Simulation summary

crystal & space group & case & method & remark & result \\
\hline
Cs2AgNbSe4 (cesium silver niobium selenide) & Fddd & Sn dopant on a Nb site, substitution level 1/4 & HSE06 & - & calculated widest gap near the Fermi level 2.396 eV; calculated gap between filled and empty levels 0.000 eV; net spin moment of the cell 1 μB; largest spin moment on one atom 0.103 μB \\
V3Ag2SbS6 & P-62m & - & r²SCAN & - & density of states within about 0.4 eV of the Fermi level 0.547 states/eV per atom \\
Ca-Ni-In compound CaNiIn4 & Cmcm & (1 1 0) surface, film thickness 8.5 Å & r²SCAN & - & density of states within about 0.2 eV of the Fermi level 0.591 states/eV per atom \\
Sb3AsS6 & Pmc2_1 & isolated sheet, 1-layer & HISS & - & calculated band gap 1.83 eV \\
Zr-Ni compound Zr2Ni7 & C2/m & (0 0 1) surface, film thickness 11.9 Å & LDA & - & density of states within about 0.2 eV of the Fermi level 1.103 states/eV per atom \\
ZnSnSb2 (zinc tin antimonide) & I-42d & Ta dopant on a Zn site, substitution level 1/8 & HSE06 & doubtful: it includes the strain energy of another functional's geometry & substitution energy 2.96 eV \\
BaRh2P2 (barium rhodium phosphide) & I4/mmm & - & r²SCAN & - & density of states within about 0.4 eV of the Fermi level 0.656 states/eV per atom \\
Hf3TaS2TeSe5 & Pm & - & r2SCAN+D3(BJ) & - & formation energy -1.37 eV/atom \\
Co-Ag-Al compound Co2AgAl & P-6m2 & (11-20) surface, film thickness 5.3 Å & GGA-PBEsol & - & calculated band gap 0.00 eV \\
BaSr2Zr2PbO9 & P3m1 & - & MACE-MPA-0 (machine-learned potential) & doubtful: the cell and its end members may not have kept one structure & energy of mixing from Ba3Zr2PbO9 and Sr3Zr2PbO9 in the P-3m1 structure -0.566 meV/atom \\
Zr2Si (zirconium silicide) & I4/mcm & Ag dopant on a Si site, substitution level 1/8 & MVS & - & density of states within about 0.4 eV of the Fermi level 0.592 states/eV per atom \\
(11-20)-oriented InSiO3 surface & P-31m & film thickness 7.1 Å & LDA & doubtful: it includes the strain energy of another functional's geometry & surface energy 1.29 J/m2 \\